formula & symmetry & case & functional & result \\
\hline
rock-salt MnN & Fm-3m, no. 225 & - & r2SCAN meta-GGA & average linear thermal expansivity at T = 300 K 9.7 ppm/K; mean coefficient of linear thermal expansion from 300 to 1000 K 11.4 ppm/K; fully quasi-harmonic thermal expansion coefficient at 300 K 10.2 ppm/K; thermodynamic Gruneisen parameter (300 K) 1.56; isochoric temperature derivative of pressure at 300 K 5.7 MPa/K; zero-point volume expansion 0.87 % of volume \\
SrTiGe2O7 & C2, no. 5 & 300 K & r2SCAN meta-GGA & 3rd-order/2nd-order force ratio in percent for thermal displacements with classical statistics 15; four-phonon scattering as a percentage of all scattering of heat-carrying phonons 12; tunnelling contribution as a percentage of thermal conductivity 12 \\
YNi12B6 & R-3m, no. 166 & - & r2SCAN meta-GGA & electron–phonon coupling constant λ 0.26; proportion of the total e-ph coupling strength λ carried by the three lowest-lying branches 9 %; superconducting critical temperature Tc 0.00 K; Tc (anisotropic) 0.00 K; renormalized Sommerfeld coefficient γ0(1 + λep) 26 mJ/(K² mol of formula units); Fermi-level density of states g(EF) summed over spin 0.45 per eV per atom \\
Ba2BiScO5 & Cmc21 & electrons & HSE06 + spin-orbit coupling & Seebeck coefficient S at T = 300 K and doping concentration 1e+18 cm⁻³ -610 μV K⁻¹; Seebeck coefficient S at T = 300 K and doping concentration 1e+19 cm⁻³ -412 μV K⁻¹; Seebeck coefficient S at T = 300 K and doping concentration 1e+20 cm⁻³ -218 μV K⁻¹; Seebeck coefficient S at T = 300 K and doping concentration 1e+21 cm⁻³ -62 μV K⁻¹ \\